First-principles data

La$_2$Si$_2$O$_7$ with an amorphous structure, reaction Si-O + NH3 → Si-NH2 + H-O of one molecule with one Si-O bond, at one 1.64 Å bond picked for a low product, with the attacked Si bonded to 4 O, and the leaving O to 1 Si and 2 La at angles of 86° and 165° to the bond by transition-state theory on r2SCAN+rVV10 (remark: not checked against measurements; a learned potential made the glass; other bonds change too; the search is unsure in glasses with a metal; includes the molecule's move from another atom, where it may react more easily; rough, as the saddle's unstable mode wasn't resolved; no tunnelling or back reaction) -> log10 rate coefficient (s⁻¹, molecule already at the bond, 400 °C) -9.0, log10 rate coefficient (s⁻¹, molecule already at the bond, 900 °C) -0.1